{"compound": "α-cristobalite SiO2(101) with 4.9 single silanols per nm²", "system": "band of the Hf-O stretch of OH bonded to Hf (mixed with the bend of OH bonded to Hf; the higher in wavenumber of 2 such; one mode per cell) at the reacting site before the step Hf-O-H* + ZrCl4 → Hf-O-ZrCl3* + HCl (earlier: HfCl4 binds at O-H and loses Cl as HCl, then H2O replaces the grafted group's Cl with OH, releasing HCl (three times)), 1.6 nm² cell", "method": "PBEsol", "remark": "not checked against measurements; less sure, as it couples to atoms that were held", "out-of-plane IR intensity per cell [km/mol]": 0.9}
{"compound": "clean Mo(110) surface", "system": "band of the skeletal bend at N bonded to two C and two Mo (mixed with the Mo-N stretch of N bonded to two C and two Mo; the lower in wavenumber of 2 such; one mode per cell) at the reacting site after the step NMe2* → MeN=CH2* + H* (earlier: NMe2 is adsorbed alone), cell area 1.1 nm²", "method": "PBEsol", "remark": "not checked against measurements; the product may have lower forms", "out-of-plane IR intensity per cell [km/mol]": 0.2}